Calculated properties

unmodified anatase TiO2(001), etch step *TiBr2 + HBr(g) → *TiBr2-Br + H (on 1 O), where Br is shared with Ti (HBr splitting its H-Br bond; once the site has reacted with 2 HBr), surface unit cell of 1.28 nm² by transition-state theory on RPBE//r²SCAN+rVV10 (remark: not checked against measurements; the reference surface relaxed to a lower form; the surface is metastable, as it has a lower form) → log10 of the rate of crossing the barrier in s⁻¹ (from the gas at 1 Torr, per free site, 25 °C) -25.7, log10 of the rate of crossing the barrier in s⁻¹ (from the gas at 1 Torr, per free site, 250 °C) -13.6, log10 of the rate of crossing the barrier in s⁻¹ (from the gas at 1 Torr, per free site, 600 °C) -7.1
hydroxylated (101) surface of α-cristobalite SiO2, 4.9 OH nm⁻², all single silanols, reaction O-Ni(acac)* + H2O → O-Ni(OH)* + Hacac (co-reactant's ligand exchange; following O-H* + Ni(acac)2 → O-Ni(acac)* + Hacac; the grafted Ni is bonded to one O and one OH of the surface), surface cell area 1.63 nm² by transition-state theory on HSE06-D3(BJ)//r²SCAN+rVV10 (remark: r2SCAN+rVV10 missed its lab check on barriers; the products lie above the transition state; the saddle may be that of another motion) → log10 of the rate of crossing the barrier in s⁻¹ (from the gas at 1 Torr, per free site, 100 °C) -12.3, log10 of the rate of crossing the barrier in s⁻¹ (from the gas at 1 Torr, per free site, 200 °C) -9.2, log10 of the rate of crossing the barrier in s⁻¹ (from the gas at 1 Torr, per free site, 300 °C) -7.2, log10 of the rate of crossing the barrier in s⁻¹ (from the gas at 1 Torr, per free site, 400 °C) -5.8, log10 of the rate constant of crossing the barrier in s⁻¹ (from the adsorbed state, 100 °C) -11.1, log10 of the rate constant of crossing the barrier in s⁻¹ (from the adsorbed state, 200 °C) -6.0
clean Al(111), reaction Ni(CO)4 → Ni(CO)3* + CO* (dissociative adsorption), surface cell area 1.10 nm² by transition-state theory on rev-vdW-DF2//r²SCAN+rVV10 (remark: r2SCAN+rVV10 missed its lab check on barriers; the saddle may be that of another motion) → log10 of the rate of crossing the barrier in s⁻¹ (from the gas at 1 Torr, per free site, 200 °C) 4.1, log10 of the rate of crossing the barrier in s⁻¹ (from the gas at 1 Torr, per free site, 300 °C) 3.5, log10 of the rate of crossing the barrier in s⁻¹ (from the gas at 1 Torr, per free site, 400 °C) 3.1, log10 of the rate constant of crossing the barrier in s⁻¹ (from an intermediate, 100 °C) 11.5, log10 of the rate constant of crossing the barrier in s⁻¹ (from an intermediate, 200 °C) 11.9, log10 of the rate constant of crossing the barrier in s⁻¹ (from an intermediate, 300 °C) 12.1
(001)-oriented Si with an otherwise H-saturated 2×1 surface reconstruction, reaction Sb(CH3)3(g) → Sb(CH3)2* + CH3* (dissociative adsorption) at the two atoms of one dimer (bare Si and bare Si), 2.36 nm² surface cell by transition-state theory on rev-vdW-DF2//r²SCAN+rVV10 (remark: r2SCAN+rVV10 missed its lab check on barriers) → log10 of the rate of crossing the barrier in s⁻¹ (from the gas at 1 Torr, per free site, 400 °C) 1.3, log10 of the rate of crossing the barrier in s⁻¹ (from the gas at 1 Torr, per free site, 600 °C) 1.3, log10 of the rate of crossing the barrier in s⁻¹ (from the gas at 1 Torr, per free site, 800 °C) 1.4, log10 of the rate of crossing the barrier in s⁻¹ (from the gas at 1 Torr, per free site, 1000 °C) 1.5, log10 of the rate constant of crossing the barrier in s⁻¹ (from the adsorbed state, 400 °C) 3.0, log10 of the rate constant of crossing the barrier in s⁻¹ (from the adsorbed state, 600 °C) 5.2
Ge(100)-(2×1), with one H on each dimer atom, reaction Ge-H* + SiCl4 → Ge-Cl* + SiHCl3 (ligand's swap with surface hydrogen), 1.28 nm² cell by transition-state theory on ωB97M-V//r²SCAN+rVV10 with a CCSD(T) cluster correction (remark: not checked against measurements) → log10 of the rate of crossing the barrier in s⁻¹ (from the gas at 1 Torr, per free site, 100 °C) -17.6, log10 of the rate of crossing the barrier in s⁻¹ (from the gas at 1 Torr, per free site, 200 °C) -13.5, log10 of the rate of crossing the barrier in s⁻¹ (from the gas at 1 Torr, per free site, 300 °C) -10.9, log10 of the rate of crossing the barrier in s⁻¹ (from the gas at 1 Torr, per free site, 400 °C) -9.0, log10 of the rate constant of crossing the barrier in s⁻¹ (from the adsorbed state, 100 °C) -11.7, log10 of the rate constant of crossing the barrier in s⁻¹ (from the adsorbed state, 200 °C) -6.6
pristine (110) facet of InP, reaction NH3(g) → NH2* + H* (dissociative adsorption; NH2 goes to the In atom and H to the P atom) at two bonded surface atoms (bare In and bare P), 1.47 nm² surface cell by transition-state theory on r²SCAN+rVV10 (remark: this method missed its lab check on barriers) → log10 of the rate of crossing the barrier in s⁻¹ (from the gas at 1 Torr, per free site, 400 °C) -3.1, log10 of the rate of crossing the barrier in s⁻¹ (from the gas at 1 Torr, per free site, 550 °C) -2.1, log10 of the rate of crossing the barrier in s⁻¹ (from the gas at 1 Torr, per free site, 700 °C) -1.4, log10 of the rate constant of crossing the barrier in s⁻¹ (from the adsorbed state, 400 °C) -1.8, log10 of the rate constant of crossing the barrier in s⁻¹ (from the adsorbed state, 550 °C) 0.8, log10 of the rate constant of crossing the barrier in s⁻¹ (from the adsorbed state, 700 °C) 2.6
Sc2O3 (bixbyite), (111) surface, no adsorbates, ligand transfer O* + SOCl2 → O-SOCl* + Cl*, which hands Cl to a top Sc atom (originally bonded to 5 O), surface unit cell of 1.67 nm² by transition-state theory on HSE06-D3(BJ)//r²SCAN+rVV10 (remark: not checked against measurements; the ligand ends on another atom) → log10 of the rate of crossing the barrier in s⁻¹ (from the gas at 1 Torr, per free site, 350 °C) 4.4, log10 of the rate constant of crossing the barrier in s⁻¹ (from the adsorbed state, 150 °C) 6.0, log10 of the rate constant of crossing the barrier in s⁻¹ (from the adsorbed state, 250 °C) 7.2, log10 of the rate constant of crossing the barrier in s⁻¹ (from the adsorbed state, 350 °C) 8.1
adsorbate-free GaP(110), etch step *Ga + *PH2 + HCl(g) → *Ga-Cl + PH3(g) (HCl turning PH2 into PH3; once the site has reacted with 2 HCl), surface unit cell of 1.25 nm² by transition-state theory on RPBE//r²SCAN+rVV10 (remark: not checked against measurements; a lower path may exist; the saddle may be that of another motion; this method's largest rise lies between other states) → log10 of the rate of crossing the barrier in s⁻¹ (from the gas at 1 Torr, per free site, 25 °C) -8.8, log10 of the rate of crossing the barrier in s⁻¹ (from the gas at 1 Torr, per free site, 250 °C) -3.8, log10 of the rate of crossing the barrier in s⁻¹ (from the gas at 1 Torr, per free site, 600 °C) -1.0
OH-covered bixbyite In2O3(111), bridging OH site density 3.4 per nm², reaction O-InMe2* + O3 → O-InMe(CH2-OOOH)* (oxidant's insertion; following O-H* + InMe3 → O-InMe2* + CH4; the grafted In is bonded to one O and one OH of the surface), surface cell area 1.78 nm² by transition-state theory on RPBE//r²SCAN+rVV10 (remark: not checked against measurements; a higher saddle may lie on the way; a lower path may exist; one determinant describes ozone poorly) → log10 of the rate of crossing the barrier in s⁻¹ (from the gas at 1 Torr, per free site, 100 °C) -8.4, log10 of the rate of crossing the barrier in s⁻¹ (from the gas at 1 Torr, per free site, 200 °C) -6.3, log10 of the rate of crossing the barrier in s⁻¹ (from the gas at 1 Torr, per free site, 300 °C) -4.9, log10 of the rate of crossing the barrier in s⁻¹ (from the gas at 1 Torr, per free site, 400 °C) -3.9
pristine (110) facet of rutile-phase GeO2, etch step PF3(g) → F (on 1 Ge) + PF2 (on 1 O) (PF3 breaking its P-F bond), 1.07 nm² supercell by transition-state theory on RPBE//r²SCAN+rVV10 (remark: not checked against measurements; sensitive to the slab's thickness) → log10 of the rate of crossing the barrier in s⁻¹ (from the gas at 1 Torr, per free site, 25 °C) -16.0, log10 of the rate of crossing the barrier in s⁻¹ (from the gas at 1 Torr, per free site, 250 °C) -8.8, log10 of the rate of crossing the barrier in s⁻¹ (from the gas at 1 Torr, per free site, 600 °C) -4.7
bare β-Si3N4(0001), etch step *Si + *NH2 + HBr(g) → *Si-Br + NH3(g) (HBr turning NH2 into NH3; once the site has reacted with 2 HBr), 1.50 nm² cell by transition-state theory on RPBE//r²SCAN+rVV10 (remark: not checked against measurements; the surface is metastable, as it has a lower form) → log10 of the rate of crossing the barrier in s⁻¹ (from the gas at 1 Torr, per free site, 250 °C) -2.1, log10 of the rate of crossing the barrier in s⁻¹ (from the gas at 1 Torr, per free site, 600 °C) 0.0, log10 of the rate constant of crossing the barrier in s⁻¹ (from the adsorbed state, 25 °C) 1.8, log10 of the rate constant of crossing the barrier in s⁻¹ (from the adsorbed state, 250 °C) 6.6
H-terminated InN(000-1), reaction GaCH3(g) + H* → GaH(CH3)* (insertion in a surface bond) at a surface N atom, 75% H coverage of the top-layer atoms, lateral cell area 1.30 nm² by transition-state theory on RPBE//r²SCAN+rVV10 (remark: not checked against measurements) → log10 of the rate of crossing the barrier in s⁻¹ (from the gas at 1 Torr, per free site, 400 °C) -0.5, log10 of the rate of crossing the barrier in s⁻¹ (from the gas at 1 Torr, per free site, 550 °C) 0.1, log10 of the rate of crossing the barrier in s⁻¹ (from the gas at 1 Torr, per free site, 700 °C) 0.5, log10 of the rate constant of crossing the barrier in s⁻¹ (from the adsorbed state, 400 °C) 5.6, log10 of the rate constant of crossing the barrier in s⁻¹ (from the adsorbed state, 550 °C) 7.0, log10 of the rate constant of crossing the barrier in s⁻¹ (from the adsorbed state, 700 °C) 8.0